DFT-PBEsol gives ordered W0.5Mo0.5 [Cmmm, #65] (under biaxial strain of -4.5% in the (001) plane) a volume of 14.7 Å³/atom.
DFT-PBE gives sodium lanthanum tungstate [I-4, #82] (+2% axial strain in the [001] direction) an electron effective mass of 1.78 m_e.
DFT (LDA) gives ordered Hg0.5Zn0.5S [R3m, #160] a lowest optical phonon at the zone centre (negative if imaginary) of 37.22 cm⁻¹.
DFT-PBEsol predicts that Zr2MoN3 [P-3m1, #164] has a density of 7.981 g/cm³, a mean distance to the nearest neighbour of 2.218 Å, a lattice constant a of 3.182 Å, a lattice constant c of 7.603 Å and a mean distance from the Zr site to its 6 nearest neighbours of 2.254 Å.
DFT-PBEsol predicts that a 2D sheet of Bi4Sb2Se9 has an ionization potential of 5.58 eV.
PET-MAD-S 1.6 (machine-learned potential) predicts that LiZnF3 [Cmcm, #63] has a volume of 10.1 Å³/atom.
PET-OMAD-S (machine-learned potential) gives In6PAs5 [P3m1, #156] a formation energy of -0.20 eV/atom.
DFT-PBEsol gives Nb2WMo2 [R-3m, #166] (under biaxial strain of -3% in the (0001) plane) a density of states within about 0.2 eV of the Fermi level of 0.514 states/eV per atom and a mean in-plane stress, positive in tension of -9.909 GPa.
DFT-HSE06 predicts that ordered Sn0.0625Si0.25Ge0.6875 [Pm, #6] ((010)-plane biaxial strain: +2%, cell clamped out of plane) has a theoretical smallest direct gap of 0.498 eV.
DFT-PBEsol predicts that spinel magnesium indium oxide [Fd-3m, #227] (P = 5 GPa) has a volume of 12.4 Å³/atom.
DFT-PBEsol gives AgAl3 [Cmmm, #65] (-0.8% axial strain in the [010] direction) a longest distance from Al to its first shell of neighbours of 2.865 Å.
DFT (LDA) gives WHfS4 [P-6m2, #187] (in the unit cell of WMoS4) a density of states within about 0.2 eV of the Fermi level of 0.175 states/eV per atom.
PBE+D3(BJ) predicts that AlB5N3P3 [Amm2, #38] (P = 1.5 GPa) has a longest distance from P to its first shell of neighbours of 1.898 Å and a change in volume of -3.382 %.
DFT-PBE predicts that cubic perovskite BaMoO3 [Pm-3m, #221] has a density of states within about 0.2 eV of the Fermi level of 0.403 states/eV per atom, a shear modulus (Hill average) of 93.39 GPa, a Young's modulus (Hill average) of 238.1 GPa, an elastic constant C11 of 312.8 GPa, an elastic constant C12 of 107.5 GPa and an elastic constant C44 of 87.68 GPa. In experiments on it, the shear modulus is 94 GPa (cubic perovskite).
MACE-MPA-0 (machine-learned potential) predicts that NaCd [Pmmn, #59] (-1.2% axial strain in the [100] direction) (remark: doubtful: it relaxed to a cell whose proportions differ from the given one's by over 8%) has a volume of 26.5 Å³/atom.
DFT-r2SCAN predicts that SiO2 [P6422] (+1.5% uniaxial strain along [1-100]) has an energy relative to the unstrained cell of 1.278 meV/atom and a uniaxial stress, positive in tension of 2.064 GPa.
WC gives ordered W0.5Mo0.5Te2 [P-6m2, #187] ((0001)-plane biaxial strain: +4.5%, cell clamped out of plane) a theoretical smallest direct gap of 0.640 eV.
MACE-MPA-0 (machine-learned potential) predicts that CsGeI3 [P4/mbm] has a formation energy of -0.99 eV/atom.
DFT-PBE predicts that chalcopyrite CuGaTe2 [I-42d] (+0.8% biaxial strain in the (001) plane) has a volume of 28.5 Å³/atom.
DFT-PBEsol predicts that Y2Sc2GaN5 [R3m, #160] (in the unit cell of Y2Sc2InN5) has a mean distance to the nearest neighbour of 2.313 Å and a mean distance from the Ga site to its 6 nearest neighbours of 2.256 Å.
DFT-PBEsol gives Ti4CN3 [Pmmm, #47] (under biaxial strain of +1.5% in the (001) plane) a longest distance from Ti to its first shell of neighbours of 2.141 Å and a strain normal to the (001) plane of -0.934 %.
DFT-r2SCAN gives copper(II) sulfide [P63mc, #186] a density of states within about 0.2 eV of the Fermi level of 0.735 states/eV per atom and a mean Fermi velocity of 4.543 10⁵ m/s.
DFT-PBEsol gives NbWV2O8 [Cmm2, #35] (under biaxial strain of -2.4% in the (100) plane) a volume of 10.2 Å³/atom.
DFT-PBE predicts that ordered In0.25Ga0.5Al0.25Sb [P1, #1] has a theoretical band gap of 0.00 eV.